HfSe2I2 (space group C2/m) / vdW-DF-cx (remark: doubtful: it includes the strain energy of another functional's geometry) / ΔEf -1.11 eV per atom
YPd5Ge (space group P4/mmm) / DFT-PBEsol / B0 156 GPa
indium(III) arsenate (space group I-4) / MACE-MPA-0 (machine-learned potential) / elastic stiffness coefficient c44 16.08 GPa / polycrystalline Poisson's ratio ν (Hill average) 0.277 / speed of sound (longitudinal, polycrystalline) 3.375 km s⁻¹ / shear sound speed (polycrystalline) 1.876 km s⁻¹ / θD from elastic constants 227.4 K
β-tungsten, ε_[110] = +0.5%, uniaxial / DFT-r2SCAN / lowest zone-center optical phonon frequency (negative if imaginary) 99.72 cm⁻¹